Computed values

Formula; Symmetry; Functional; Bulk modulus B0 [GPa]
TiTa₂W₅Hg; P4/nmm; DFT-r2SCAN; 200
Mg26O25; Pmmm; DFT-r2SCAN; 65
Sc₂ZrMoN₄; P1̄; DFT-r2SCAN; 243
Ba₂CuO₃; Immm; r2SCAN+U; 91
Sc₂Hf₇N₁₀; C2/m; DFT-r2SCAN; 235
Ti24N31; Cmmm; DFT-r2SCAN; 168
Ni₃O₂(BO₃); Pbam; r2SCAN+U; 192
Sr3Hg12TeS14; C2; r2SCAN+rVV10; 23
CaSb₂Te₄; R3̄m; r2SCAN+rVV10; 32
RhTi23O48; Cm; r2SCAN+U; 196
PdCu₆Au₅; P4/mmm; DFT-r2SCAN; 159
Ca₃CdO₄; C2/m; DFT-r2SCAN; 123